Computed values

Within r2SCAN+rVV10, the Mössbauer signal from 155Gd nuclei in Cs1 Cu1 Gd2 S3 Se1 (No. 63) is found to have an isomer shift δ at the Gd site referred to a source embedded in SmPd$_{3}$ of 0.54 mm/s, a Gd quadrupole interaction eQV_zz of 1.59 mm/s, a V$_{zz}$(Gd) of 3.61 ×10²¹ V/m² and an asymmetry parameter of the electric field gradient at Gd of 0.62. NaLiRhCl6 (P-31c) was studied in r²SCAN, where its partial DOS of Rh 4d states at E$_{F}$ per eV and Rh atom equals 2.18 and its partial DOS of Cl 3p states at E$_{F}$ per eV and Cl atom equals 0.41.